Calculated properties

crystal & functional & remark & smallest bond length between Si of the adsorbate and Sc of the surface [Å] & smallest bond length between Br of the adsorbate and Sc of the surface [Å] & chlorine–silicon bond length in the adsorbate [Å] & maximum Si-Br bond length within the adsorbate [Å] \\
\hline
SiBr2Cl adsorbed on Sc/Si-terminated ScSi(010) (axes c < a < b) & rev-vdW-DF2 & the program warned about an electronic state; some starts fell apart, so it may be short-lived & 2.70 & 2.73 & 2.13 & 2.65 \\